Calculated properties

Formula  Space group  Theory  Result
As2 Ca2 Zn1  Ibam  r2SCAN + SOC  spin-orbit splitting energy Δ0 of the valence band 0.27 eV; spin splitting of the valence band 0.00 meV; linear-in-k valence-band spin-splitting parameter 0.00 eV Å; conduction-band spin splitting 0.00 meV; SOC-induced spin-splitting parameter α (conduction band) 0.00 eV Å
Br5 F1 Hf1 Rb2  I4mm  r2SCAN + SOC  spin-orbit splitting energy Δ0 of the valence band 0.25 eV; spin splitting of the valence band 0.00 meV; conduction-band spin splitting 0.00 meV
Al1 Be2 Li1 Se4  I-42m  r2SCAN + SOC  spin-orbit splitting energy Δ0 of the valence band 0.40 eV; spin splitting of the valence band 0.00 meV; conduction-band spin splitting 0.00 meV
Ag3 Cs1 Se4 Zr1  P-43m  r2SCAN + SOC  spin-orbit splitting energy Δ0 of the valence band 0.052 eV; spin splitting of the valence band 0.00 meV; conduction-band spin splitting 0.00 meV
Ag1 Li2 Sb1  F-43m  r2SCAN + SOC  spin-orbit splitting energy Δ0 of the valence band 0.52 eV; spin splitting of the valence band 0.00 meV; conduction-band spin splitting 0.00 meV
Ra3SrS4  Cmmm  r2SCAN + SOC  spin-orbit splitting energy Δ0 of the valence band 0.58 eV; spin splitting of the valence band 0.00 meV; linear-in-k valence-band spin-splitting parameter 0.00 eV Å; conduction-band spin splitting 0.00 meV; SOC-induced spin-splitting parameter α (conduction band) 0.00 eV Å
rock-salt radium sulfide  -  r2SCAN + SOC  spin-orbit splitting energy Δ0 of the valence band 0.61 eV; spin splitting of the valence band 0.00 meV; linear-in-k valence-band spin-splitting parameter 0.00 eV Å; conduction-band spin splitting 0.00 meV; SOC-induced spin-splitting parameter α (conduction band) 0.00 eV Å
Pd4 Sb4 Ti2 Zr1  I-42m  r2SCAN + SOC  spin-orbit splitting energy Δ0 of the valence band 0.13 eV; spin splitting of the valence band 0.00 meV; conduction-band spin splitting 11 meV; SOC-induced spin-splitting parameter α (conduction band) 0.07 eV Å
full-Heusler Fe2VAl  -  r2SCAN + SOC  spin-orbit splitting energy Δ0 of the valence band 0.054 eV; spin splitting of the valence band 0.00 meV; linear-in-k valence-band spin-splitting parameter 0.00 eV Å; conduction-band spin splitting 0.00 meV; SOC-induced spin-splitting parameter α (conduction band) 0.00 eV Å
CdSe (cadmium selenide)  Pm-3n  r2SCAN + SOC  spin-orbit splitting energy Δ0 of the valence band 0.22 eV; spin splitting of the valence band 0.00 meV; linear-in-k valence-band spin-splitting parameter 0.00 eV Å; conduction-band spin splitting 0.00 meV; SOC-induced spin-splitting parameter α (conduction band) 0.00 eV Å
Ca3SnF2  Cmcm  r2SCAN + SOC  spin-orbit splitting energy Δ0 of the valence band 0.30 eV; spin splitting of the valence band 0.00 meV; linear-in-k valence-band spin-splitting parameter 0.00 eV Å; conduction-band spin splitting 0.00 meV; SOC-induced spin-splitting parameter α (conduction band) 0.00 eV Å
half-Heusler TiNiGe  F-43m  r2SCAN + SOC  spin-orbit splitting energy Δ0 of the valence band 0.035 eV; spin splitting of the valence band 0.00 meV; conduction-band spin splitting 0.00 meV; SOC-induced spin-splitting parameter α (conduction band) 0.08 eV Å
Li2 Si1 Te4 Zn1  I-4  r2SCAN + SOC  spin-orbit splitting energy Δ0 of the valence band 0.84 eV; spin splitting of the valence band 6 meV; linear-in-k valence-band spin-splitting parameter 0.22 eV Å; conduction-band spin splitting 0.00 meV; SOC-induced spin-splitting parameter α (conduction band) 0.07 eV Å
Ag1 La3 Se7 Sn1  P6_3  r2SCAN + SOC  spin-orbit splitting energy Δ0 of the valence band 0.34 eV; spin splitting of the valence band 12 meV; linear-in-k valence-band spin-splitting parameter 0.22 eV Å; conduction-band spin splitting 3 meV
Na2HgTe2  Ibam  r2SCAN + SOC  spin-orbit splitting energy Δ0 of the valence band 0.77 eV; spin splitting of the valence band 0.00 meV; linear-in-k valence-band spin-splitting parameter 0.00 eV Å; conduction-band spin splitting 0.00 meV; SOC-induced spin-splitting parameter α (conduction band) 0.00 eV Å
sulvanite-type copper tantalum selenide  P-43m  r2SCAN + SOC  spin-orbit splitting energy Δ0 of the valence band 0.050 eV; spin splitting of the valence band 0.00 meV; conduction-band spin splitting 16 meV; SOC-induced spin-splitting parameter α (conduction band) 0.28 eV Å
Ag1 Ba1 Br1 Se1  R-3m  r2SCAN + SOC  spin-orbit splitting energy Δ0 of the valence band 0.18 eV; spin splitting of the valence band 0.00 meV; linear-in-k valence-band spin-splitting parameter 0.00 eV Å; conduction-band spin splitting 0.00 meV; SOC-induced spin-splitting parameter α (conduction band) 0.00 eV Å
H6 Ir1 Na1 Rb2  Fm-3m  r2SCAN + SOC  spin-orbit splitting energy Δ0 of the valence band 0.62 eV; spin splitting of the valence band 0.00 meV; linear-in-k valence-band spin-splitting parameter 0.00 eV Å; conduction-band spin splitting 0.00 meV; SOC-induced spin-splitting parameter α (conduction band) 0.00 eV Å
cubic perovskite strontium metasilicate  -  r2SCAN + SOC  spin-orbit splitting energy Δ0 of the valence band 0.019 eV; spin splitting of the valence band 0.00 meV; linear-in-k valence-band spin-splitting parameter 0.00 eV Å; conduction-band spin splitting 0.00 meV; SOC-induced spin-splitting parameter α (conduction band) 0.00 eV Å
Cd1 Se1 Te1 Zn1  R3m  r2SCAN + SOC  spin-orbit splitting energy Δ0 of the valence band 0.67 eV; spin splitting of the valence band 0.00 meV; conduction-band spin splitting 0.00 meV; SOC-induced spin-splitting parameter α (conduction band) 0.06 eV Å
Al1 Cl6 Cs2 Na1  Fm-3m  r2SCAN + SOC  spin-orbit splitting energy Δ0 of the valence band 0.067 eV; spin splitting of the valence band 0.00 meV; linear-in-k valence-band spin-splitting parameter 0.00 eV Å; conduction-band spin splitting 0.00 meV; SOC-induced spin-splitting parameter α (conduction band) 0.00 eV Å
Ge7 Si9  P1  r2SCAN + SOC  spin-orbit splitting energy Δ0 of the valence band 0.16 eV; spin splitting of the valence band 0.00 meV; conduction-band spin splitting 0.00 meV
C24H18BrCo2KO8  P-1  r2SCAN + SOC  spin-orbit splitting energy Δ0 of the valence band 0.41 eV; spin splitting of the valence band 0.00 meV; linear-in-k valence-band spin-splitting parameter 0.00 eV Å; conduction-band spin splitting 0.00 meV; SOC-induced spin-splitting parameter α (conduction band) 0.00 eV Å
Br15 Co1 Zr6  Im-3m  r2SCAN + SOC  spin-orbit splitting energy Δ0 of the valence band 0.052 eV; spin splitting of the valence band 0.00 meV; linear-in-k valence-band spin-splitting parameter 0.00 eV Å; split-off gap in the conduction band 0.012 eV; conduction-band spin splitting 0.00 meV
TiRhAs  F-43m  r2SCAN + SOC  spin-orbit splitting energy Δ0 of the valence band 0.14 eV; spin splitting of the valence band 0.00 meV; conduction-band spin splitting 0.00 meV
Ag1 Cu1 Ga1 In1 Te4  I-4  r2SCAN + SOC  spin-orbit splitting energy Δ0 of the valence band 0.57 eV; spin splitting of the valence band 2 meV; linear-in-k valence-band spin-splitting parameter 0.20 eV Å; conduction-band spin splitting 0.00 meV; SOC-induced spin-splitting parameter α (conduction band) 0.11 eV Å
Ga4 Ge1 Sb2 Se1  I-42m  r2SCAN + SOC  spin-orbit splitting energy Δ0 of the valence band 0.50 eV; spin splitting of the valence band 0.00 meV; linear-in-k valence-band spin-splitting parameter 0.06 eV Å; conduction-band spin splitting 0.00 meV; SOC-induced spin-splitting parameter α (conduction band) 0.06 eV Å
La2 O5 S2 Zr2  I4/mmm  r2SCAN + SOC  spin-orbit splitting energy Δ0 of the valence band 0.16 eV; spin splitting of the valence band 0.00 meV; linear-in-k valence-band spin-splitting parameter 0.00 eV Å; conduction-band spin splitting 0.00 meV; SOC-induced spin-splitting parameter α (conduction band) 0.00 eV Å
Ac1 Cs1 S1 Se1  R3m  r2SCAN + SOC  spin-orbit splitting energy Δ0 of the valence band 0.33 eV; spin splitting of the valence band 0.00 meV; conduction-band spin splitting 0.00 meV
RbSrIrH6  F-43m  r2SCAN + SOC  spin-orbit splitting energy Δ0 of the valence band 0.59 eV; spin splitting of the valence band 0.00 meV; conduction-band spin splitting 0.00 meV; SOC-induced spin-splitting parameter α (conduction band) 0.09 eV Å
Ca3 S8 Sr3 Ti1  R-3m  r2SCAN + SOC  spin-orbit splitting energy Δ0 of the valence band 0.093 eV; spin splitting of the valence band 0.00 meV; linear-in-k valence-band spin-splitting parameter 0.00 eV Å; conduction-band spin splitting 0.00 meV; SOC-induced spin-splitting parameter α (conduction band) 0.00 eV Å
Se1 Sr6 Te5  C2/m  r2SCAN + SOC  spin-orbit splitting energy Δ0 of the valence band 0.80 eV; spin splitting of the valence band 0.00 meV; linear-in-k valence-band spin-splitting parameter 0.00 eV Å; conduction-band spin splitting 0.00 meV; SOC-induced spin-splitting parameter α (conduction band) 0.00 eV Å